Computed values

Compound, System, Functional, Remark, Result
Si vacancy near the interface of SiO2 on the polar faces of 4H-SiC (model 4), "in 4H-SiC, 1.3 Å from C-face SiO2/4H-SiC(000-1) interface 2, site coordinated by 4 C", TASK, one site in one model; the defect moves or rebonds away from this site; includes a wider rearrangement of the stack; its rebonding leaves an atom further out short of a bond; the same calculation in HSE06 missed its lab check, U_eff (q = -1) 0.97 eV
Al_Si near the SiO2/Al0.25Ga0.75N heterointerface on the polar faces, "amorphous SiO2 on Al0.25Ga0.75N(0001) (metal polarity), interface 1, 2.4 Å into the SiO2, O coordination 4", HISS, one site in one model; involves a charge at which the stack's own anions bond to each other; the same calculation in HSE06 missed its lab check, U_eff (q = 0) -0.13 eV
interstitial H near the interface of SiO2 with GaN of either polarity, "interface 1: amorphous SiO2 on the (0001) Ga-terminated face of GaN, site 1.8 Å into the SiO2, bonded to 1 O at q = +1, to 1 Si at q = -1", HISS, "one site in one model; includes a wider rearrangement of the stack; the H stays a proton, with its electrons on the stack's own atoms; its depth differs with its charge; the same calculation in HSE06 missed its lab check", U_eff (q = 0) -1.94 eV
interstitial H near the interface of orthorhombic HfO2(100) on amorphous SiO2, "1.0 Å into the amorphous SiO2 from interface 2, bonded to 1 O at charge +1, bonded to 1 Hf + 1 Si at charge -1", HISS, "one site in one model; the H stays a proton, with its electrons on the stack's own atoms; the same calculation in HSE06 missed its lab check", U_eff (q = 0) -1.99 eV